Computed values

| formula | symmetry | case | method | remark | maximum zone-center phonon frequency (no LO-TO splitting) [cm⁻¹] |
|---|---|---|---|---|---|
| orthorhombic VNi | No. 65 | - | r²SCAN | without LO-TO splitting | 298 |
| monoclinic Cu4SnSiS6 | No. 8 | ε_biax = -3.6% in the (001) plane | r²SCAN | without LO-TO splitting | 552 |
| Y2B | R-3m | - | HSE | without LO-TO splitting | 450 |
| rhombohedral BeCd2ZnSe4 | No. 160 | - | PET-MAD-S 1.6 (machine-learned potential) | without LO-TO splitting | 533 |
| tetragonal Ag4Pd4Ge | No. 139 | lattice parameters set to Cu4Ag4Ge values | MACE-MPA-0 (machine-learned potential) | without LO-TO splitting | 193 |
| tetragonal Pb2CaSbBr2Cl | No. 123 | - | HISS | without LO-TO splitting | 201 |
| YCu3Sb2 | P-3m1 | - | HSE | without LO-TO splitting | 176 |
| LiCu3TiSe4 | P-43m | - | WC | without LO-TO splitting | 348 |